## interstitial carbon near the 4H-SiC(1-100)/SiO2 interface, 1.2 Å into amorphous SiO2 from interface 2, bonded to 1 C + 3 Si at charge +2 and to 4 Si at charge -2
hybrid DFT (HSE06) results
remark: one site in one model; the defect moves or rebonds away from this site
total spin magnetic moment (q = 0): 0.00 Bohr magnetons
length of the shortest bond formed by the C atom, with Si, charge state 0: 1.832 Å
IAO atomic charge of C for the defect in charge state 0: -1.11 e

## elemental silicon in Fd-3m, platinum impurity on silicon site at an intrinsic (vacancy-type) Frank partial dislocation, Burgers vector 1/3⟨111⟩, line along ⟨110⟩, fault plane (111), core structure: 5/7 ring, with every atom fourfold, one defect per 15.4 Å of line
DFT (r2SCAN) results
remark: this method missed its lab check
dislocation binding energy for a Fermi level 0.15 eV above the valence band maximum, positive if attractive: 1.50 eV
dislocation binding energy for a Fermi level 0.54 eV above the valence band maximum, positive if attractive: 1.65 eV